DFT-r2SCAN run on NaMgAsO4 (I-4) finished: lowest optical phonon at the zone centre (negative if imaginary) = 149.5 cm⁻¹, mean electronic relative permittivity = 2.352, long-wavelength refractive index (mean over directions) = 1.534, birefringence (extraordinary less ordinary index) = 0.010
DFT-r2SCAN run on VMo3 (P4/mmm) finished: density = 9.373 g/cm³, mean distance to the nearest neighbour = 2.691 Å, lattice constant a = 4.391 Å, lattice constant c = 3.113 Å, mean distance from the Mo site to its 8 nearest neighbours = 2.691 Å
DFT-PBEsol run on Sr2AuSb (P4/mmm) (remark: doubtful) finished: Drude plasma energy (in the basal plane) = 2.219 eV
LDA (VWN) run on IrNi7 (Fm-3m) finished: net moment = 0.46 μB/atom
DFT-HSE06 run on GeSi7 (I-42m), +2% equibiaxial strain in (001) finished: computed smallest direct gap = 0.970 eV
r2SCAN+D3(BJ) run on HfSn4S6Se4 (P3m1), +1.5% equibiaxial strain in (0001) finished: lattice constant a = 3.768 Å, lattice constant c = 29.91 Å, density = 5.246 g/cm³, mean distance to the nearest neighbour = 2.627 Å, shortest distance from Se to its first shell of neighbours = 2.670 Å, longest distance from Se to its first shell of neighbours = 2.691 Å
optPBE-vdW run on WSeTe (C2/m), -2% equibiaxial strain in (100) finished: density of states within about 0.2 eV of the Fermi level = 0.289 states/eV per atom, energy relative to the unstrained cell = 11.98 meV/atom, mean in-plane stress, positive in tension = -3.748 GPa
DFT-HSE06 run on Zn2GeSiSbAs3 (P1) finished: hole mass (harmonic mean over directions) = 0.151 m_e, energy of mixing from Zn2GeSiAs4 and Zn2GeSiSb4 in the I-4 structure = 17.96 meV/atom